Computed values

formula  space group  case  theory  remark  result
Zr2Rh2In  P4/mbm  neutral Rh-on-In antisite, 30-atom cell  BEEF-vdW  -  electronic density of states near the Fermi level (within about 0.4 eV) 0.696 states/eV per atom
cubic ZrRb2Br6  Fm-3m, No. 225  (111)-oriented surface, 18.4 Å film  HISS  -  calculated minimum vertical band gap 4.528 eV
Co2NiIr2Al5  Cm  -  PBEsol+SOC  -  electronic density of states near the Fermi level (within about 0.4 eV) 0.469 states/eV per atom; max. atomic spin moment ms 0.415 Bohr magnetons; magnitude of the largest atomic orbital magnetic moment 0.019 Bohr magnetons
FePd3Cu  Cmcm  -  HISS  -  electronic density of states near the Fermi level (within about 0.2 eV) 0.238 states/eV per atom; spin polarisation near the Fermi level -22.88 %; max. atomic spin moment ms 3.631 Bohr magnetons
orthorhombic HgCd3SeS3  Amm2, No. 38  -  WC  -  conduction-band effective mass 0.06 m0
tetragonal WTa2ZrC4  I-4m2, No. 119  (100)-oriented surface, 8.9 Å film  r2SCAN+SOC  doubtful: it includes the strain energy of another functional's geometry  specific surface energy 1.5 J m⁻²
tetragonal ZnCd4S4Te  I-4m2, No. 119  (100)-oriented surface, 4.1 Å film  r²SCAN  -  specific surface energy 0.3 J m⁻²
Pd2Au2Al  I4/mmm  (110) surface, 8.2 Å film  mBEEF  doubtful: it includes the strain energy of another functional's geometry  specific surface energy 1.2 J m⁻²
tetragonal CuMg4O5  I4/mmm, No. 139  (110)-oriented surface, 6.3 Å film  HSE  -  max. atomic spin moment ms 0.778 Bohr magnetons
orthorhombic Bi2CdBa2  Cmc21, No. 36  (100)-oriented surface, 7.5 Å film  HSE  -  IP 3.8 eV
tetragonal Cu3RhMg4  P4/mmm, No. 123  neutral Cu-site vacancy (V_Cu) (site 1 of 3), 32-atom cell, from the pure elements  MACE-MPA-0 (machine-learned potential)  -  E_f 0.5 eV
Ca2SF2  -  thin (11-20)-oriented layer, about 10 Å thick (on the ordered crystal's own axes), with Pb for the outermost Ca  GGA-PBEsol  -  average nearest-neighbor distance ⟨dNN⟩ 2.374 angstrom; vertical distance between the top and bottom atoms 8.014 angstrom; first-neighbor distance from a substitutional site to the film's host atoms 2.371 angstrom
monoclinic CdMgSSe  Pm, No. 6  (010)-oriented surface, 14.6 Å film  HSE12  -  calculated minimum vertical band gap 3.303 eV
hexagonal InCu2Mg  P63/mmc, No. 194  (10-10)-oriented surface, 11.3 Å film  GGA-PBEsol  -  work function φ 4.0 eV
Sn  -  (110) film, about 8 Å thick, with Bi for the outermost Sn  rMS-RPBEl  -  electronic density of states near the Fermi level (within about 0.2 eV) 0.451 states/eV per atom
trigonal Al3RhRu2  P-3m1, No. 164  (10-10)-oriented surface, 14.6 Å film  r²SCAN  -  average nearest-neighbor distance ⟨dNN⟩ 2.540 angstrom; slab thickness between the outermost nuclei 13.26 angstrom; minimum interatomic distance 2.483 angstrom
InGa4N5  Cm  neutral Ga vacancy (site 3 of 4), 30-atom cell, from the pure elements  GGA-PBEsol  -  E_f 7.5 eV
tetragonal Ni5Fe4Mn  P4/m, No. 83  -  MACE-MPA-0 (machine-learned potential)  -  volume per atom 11 Å³/atom
zinc-blende MgSe  F-43m  Mn substituting for Mg, 1 in 27  r2SCAN+rVV10  -  substitution energy E_sub 1.1 eV
orthorhombic Nb2Cs5S4Cl9  Immm, No. 71  Ti substitutional on Nb (Ti_Nb), 1 in 4  HSE  -  substitution energy E_sub -0.3 eV
tetragonal Al5CuCo2Ru2  P4/mmm, No. 123  -  GGA-PBEsol  -  volume per atom 12 Å³/atom
cubic Laves phase Cr2Zr  -  neutral antisite Zr on the Cr sublattice (Zr_Cr), 24-atom cell, Cr-rich  SevenNet-l3i5 (machine-learned potential)  -  E_f 1.8 eV
rhombohedral Al2Ti4HfC3  R3m, No. 160  Si substitutional on Al (Si_Al) (next to 6 Al, 3 Hf and 3 Ti), 1 in 8  GGA-PBEsol  -  electronic density of states near the Fermi level (within about 0.4 eV) 0.332 states/eV per atom
monoclinic AgAu5Pd6  P2/m, No. 10  (001)-oriented surface, 6.9 Å film  r²SCAN  -  average nearest-neighbor distance ⟨dNN⟩ 2.820 angstrom; slab thickness between the outermost nuclei 4.697 angstrom; minimum interatomic distance 2.818 angstrom
rhombohedral Hf3Y5N8  R-3m, No. 166  neutral N-site vacancy (V_N) (next to 3 Hf and 3 Y), 32-atom cell  WC  -  electronic density of states near the Fermi level (within about 0.4 eV) 0.227 states/eV per atom
GaAg2SrSi  -  thin (100)-oriented layer, about 9 Å thick (on the ordered crystal's own axes), with Au for the outermost Ag  GGA-PBEsol  -  electronic density of states near the Fermi level (within about 0.2 eV) 0.366 states/eV per atom
CrRu3Al2  Cmmm  -  MACE-MPA-0 (machine-learned potential)  -  volume per atom 13 Å³/atom
monoclinic Cd5Se2Te3  Cm, No. 8  -  r²SCAN  -  lattice parameter a 7.813 angstrom; lattice parameter b 22.60 angstrom; unit cell dimension c 4.521 angstrom
tetragonal Cu4RuY5  P4/mmm, No. 123  (110)-oriented surface, 9.6 Å film  HSE  doubtful: it includes the strain energy of another functional's geometry  specific surface energy 1.2 J m⁻²
monoclinic Sn2TiWS8  C2/m, No. 12  neutral S self-interstitial (S_i), 24-atom cell  GGA-PBEsol  doubtful: the cell's symmetry or starting geometry may have kept it from a lower structure  electronic density of states near the Fermi level (within about 0.4 eV) 0.425 states/eV per atom
TlSnCl3  P-1  Ga substituting for Sn, 1 in 6  TM  -  net μ_spin per cell 0.999 Bohr magnetons; max. atomic spin moment ms 0.372 Bohr magnetons
monoclinic SrGeN2  P21/c, No. 14  (001)-oriented surface, 5.2 Å film  optB88-vdW  -  CBM depth below vacuum 2.2 eV